Computed values

[r²SCAN+rVV10] Rb2KAlCl6 [Fm-3m]: electron effective mass m* = 0.41 mₑ